Calculated properties

formula; space group; case; theory; remark; ionization potential (IP) [eV]
CaHf2MgO6; No. 148; (0001)-oriented surface; DFT (r2SCAN); -; 5.95
tungsten trioxide (WO3); No. 157; (10-10)-oriented surface; DFT (r2SCAN); -; 8.59
Mn6O25Ti8; No. 221; (100)-oriented surface; r2SCAN+rVV10; -; 8.58
lithium orthoantimonate (Li3SbO4); No. 217; (100)-oriented surface; DFT (r2SCAN); -; 6.28
AlBe2CuO4; No. 164; (10-10)-oriented surface; r2SCAN+U; -; 4.95
hafnon (hafnium silicate); -; (100)-oriented surface; DFT (r2SCAN); -; 7.79
magnesium pyroarsenate (Mg2As2O7); No. 14; (110)-oriented surface; DFT (r2SCAN); -; 7.99
Mg3N6Te2; C2/m; (131) surface; r2SCAN+rVV10; -; 5.11
Rb2La2Ti3O10; I4/mmm; (001) surface; r2SCAN+U+rVV10; -; 3.63
SrLaAlO4; Cmcm; (010) surface; DFT (r2SCAN); -; 4.14
AlClS; No. 164; (0001)-oriented surface; r2SCAN+rVV10; -; 8.18
CuGaLi4Se4; No. 11; (100)-oriented surface; DFT (r2SCAN); -; 4.27
orpiment (arsenic trisulfide); No. 14; (010)-oriented surface; r2SCAN+rVV10; -; 6.03
BiCu2O2S2Tb; No. 99; (100)-oriented surface; DFT (r2SCAN); 4f levels left out; 3.90
NiO6Si2Zn; No. 15; (110)-oriented surface; r2SCAN+U; -; 7.48
InGa2Te3; C2/m; (20-1) surface; r2SCAN+rVV10; -; 5.23